Computed values

Task: estimate the rev-vdW-DF2 result for the surface step CH₃C(C)CH₂* + O* → CH₃C(C)CH* + OH* on the (110) face of molybdenum.
Answer: d_TS(C-H), breaking bond 1.51 Å, forming H-O bond distance at the TS 1.20 Å, imaginary frequency of the transition state (magnitude, rigid slab) 1299 cm-1, net QTAIM charge on the adsorbate in the transition state -2.05 e and ZPVE correction to the forward barrier height -0.10 eV

Task: estimate the HSE06 result for the (Vac_{Si} + Vac_{Si}) complex in elemental silicon (Si) (charge +1, spin 1/2, about C2h symmetry, nucleus: Si with 3 Si at 2.36 to 2.44 Å, 3.7 Å from the atom with the most spin, mean of 4 alike) (remark: the ground state is unsure; not the lowest state that a search found).
Answer: ∫(ρ↑ − ρ↓) dV over the atom's Voronoi cell 0.009 electrons, s-orbital spin population in the atom's PAW sphere 0.003 electrons, local p-channel spin population (PAW-sphere projection) -0.002 electrons and atomic d spin population ρ_d (PAW sphere) 0.001 electrons

Task: estimate the LC-ωPBE-D3(BJ)/SMD//B3LYP-D4 with no outer waters and a literature proton hydration energy result for the aqueous equilibrium [Pd(C3H4N2)(H2O)3]²⁺ ⇌ [Pd(C3H4N2)(OH)(H2O)2]⁺ + H⁺ (ligand, in any protonation state: pyrazole) (remark: the same calculation in ωB97M-V/SMD missed its lab check; the method's mean absolute error on like measurements is 4.1 log units).
Answer: acid dissociation constant (pKa) at 25 °C 1.0

Q: What does rev-vdW-DF2 give for the TS for inward diffusion of N at Pt(111) (weakest-bound atom of a 4.2 atoms/nm² N adlayer (2 per supercell), between its preferred adsorption site and its preferred subsurface site in the top 2.15 Å, others still adsorbed)?
A: The maximum displacement of a substrate atom due to all N atoms in the supercell is 0.34 Å and the elastic energy stored in the cell's host lattice by all its nitrogen atoms is 1.10 eV.

Task: estimate the PBEsol on HSE06 geometries result for the (Fᵢ + C_{O}) complex in low quartz (silicon(IV) oxide) (charge 0, spin 1/2, about C1 symmetry, nucleus: O with 2 Si at 1.61 to 1.62 Å, 2.79 Å from the atom with the most spin).
Answer: a_iso(¹⁷O) -4.27 MHz, A_dip(¹⁷O) (A∥ = A_iso + 2A_dip) -3.42 MHz, electric quadrupole interaction constant eQV_zz/h of O-17 -5.02 MHz and ∫(ρ↑ − ρ↓) dV over the atom's Voronoi cell 0.021 electrons

Task: estimate the r2SCAN+rVV10 result for Ti_{Cd} in cadmoselite (cadmium(II) selenide) (remark: the spin is unsure).
Answer: number of unpaired electrons in the +2 charge state 0.0, number of unpaired electrons in the +1 charge state 1, number of unpaired electrons in the 0 charge state 2, Ti local moment for q = +1 (PAW sphere) 0.91 μB and Ti local moment for q = 0 (PAW sphere) 1.59 μB

Q: What does r2SCAN give for an In atom (bonded to 4 O; 3.03 Å from the defect) at interstitial H (charge -1; as H on metal; nearest metals In at 1.7 Å, In at 2.0 Å, In at 3.0 Å, In at 3.1 Å and In at 3.1 Å) in amorphous In₂O₃ (a-In₂O₃) (remark: not checked against measurements; a learned potential made the glass; usually not the lowest form at this charge; includes a lasting rearrangement of the glass; without the cell's charged background, about 0.2 eV higher per unit of positive charge; with the core hole its sign may differ)?
A: The initial-state In 1s core-level binding energy shift relative to the In average in the defect-free film is 0.28 eV and the initial-state contribution to the In 1s binding energy shift, referenced to the same atom with no defect present is -0.05 eV.

Q: What does r2SCAN+rVV10 give for AsH3 adsorbed on Si0.5Ge0.5(100)-(2×1), with one H on each dimer atom (coverage 0.82 per nm², intact) (remark: one random arrangement of the alloy)?
A: The net QTAIM charge of the adsorbate is -0.01 e and the ΔE_vac on adsorption is 0.00 eV.